Calculated properties

When SnClF in P21/m is calculated with rev-vdW-DF2, the net magnetization is 0.00 μ_B/atom.
We ran r2SCAN+rVV10 on Y$_2$Se$_3$ (yttrium sesquiselenide) in Pnma, orthorhombic and found that its net magnetization is 0.00 μ_B/atom.
When ZrTi$_2$O$_6$ in P$\bar{3}$1m, trigonal is calculated with r2SCAN+rVV10, the net magnetization is 0.00 μ_B/atom.
We ran DFT (r2SCAN) on KBeScTe$_3$ in Cmcm, orthorhombic and found that its net magnetization is 0.00 μ_B/atom.